Cs2Ca2AsBi (P4mm) / GGA-PBEsol / elastic constant C33 28.73 GPa / elastic constant C44 6.04 GPa / Poisson's ratio (Hill average) 0.271 / longitudinal speed of sound in a polycrystal 2.689 km/s / transverse speed of sound in a polycrystal 1.508 km/s / elastic Debye temperature 146.4 K
monoclinic Ga<sub>2</sub>Te<sub>2</sub>BrI (Cm) / rVV10 / lowest optical phonon at the zone centre (negative if imaginary) 32.45 cm⁻¹
rhombohedral Al<sub>4</sub>BAs<sub>5</sub> (R3m) / GFN1-xTB (tight binding) (remark: without LO-TO splitting) / highest zone-center phonon frequency 574 cm⁻¹
monoclinic In<sub>6</sub>N<sub>2</sub>AsPSb<sub>2</sub> (Cm) / HSE / calculated band gap 0.00 eV
monoclinic SbN<sub>2</sub>Se<sub>2</sub> (C2/m) / SCAN+rVV10 / volume 25.1 Å³ per atom
Ag2HgSnSTe3 (Cm) / SG4 / bulk modulus 39 GPa
monoclinic Al<sub>3</sub>PAsSb (Cm), at p = 1 GPa / GGA-PBEsol / calculated smallest direct gap 0.727 eV
tetragonal Sc<sub>2</sub>CuSi<sub>2</sub> (P4/mbm) / GGA-PBEsol / volume 16.1 Å³ per atom
Pd3AgCu2 (P-3m1) / EAM (force field) / shear modulus (Hill average) 41.41 GPa / Young's modulus (Hill average) 114.0 GPa / elastic constant C11 230.8 GPa / elastic constant C12 130.9 GPa / elastic constant C13 109.1 GPa / elastic constant C33 234.7 GPa
SrAlGaB2O7 (R3), -3% biaxial strain in the (0001) plane / r2SCAN0 / volume 13.6 Å³ per atom
rhombohedral ordered AlAs<sub>0.6</sub>Sb<sub>0.4</sub> (R3m), in the unit cell of Ga<sub>5</sub>As<sub>3</sub>Sb<sub>2</sub> / HISS / calculated smallest direct gap 1.839 eV
triclinic MgBeGe<sub>2</sub>AsP<sub>3</sub> (P1) / r²SCAN / hole mass (harmonic mean over directions) 0.299 m_e / shear modulus (Hill average) 45.54 GPa / Young's modulus (Hill average) 114.0 GPa / highest zone-centre vibration of the computed cell 518.9 cm⁻¹ / energy of mixing from MgBeGe2P4 and MgBeGe2As4 in the I-4 structure 2.611 meV/atom / Poisson's ratio (Hill average) 0.251